DFT results

Within DFT (r2SCAN), the (10-10) surface of Ti2V2AlC3 [P63/mmc] is found to have a work function of 4.3 eV.